{"formula": "SrRuAgP", "sg": "P4/nmm", "xc": "r2SCAN meta-GGA", "ρλ product along the least favorable axis [×10⁻¹⁶ Ω m²]": 31.0}
{"formula": "Sr4Ag2N", "sg": "I4/mmm", "xc": "r2SCAN meta-GGA", "ρλ product along the least favorable axis [×10⁻¹⁶ Ω m²]": 35.0}
{"formula": "V2MnIr3", "sg": "Cmmm", "xc": "r2SCAN meta-GGA", "ρλ product along the least favorable axis [×10⁻¹⁶ Ω m²]": 17.1, "spin polarization of the current [%]": -15}
{"formula": "Sc4Mg3Ag2", "sg": "C2/m", "xc": "r2SCAN meta-GGA", "ρλ product along the least favorable axis [×10⁻¹⁶ Ω m²]": 39.7}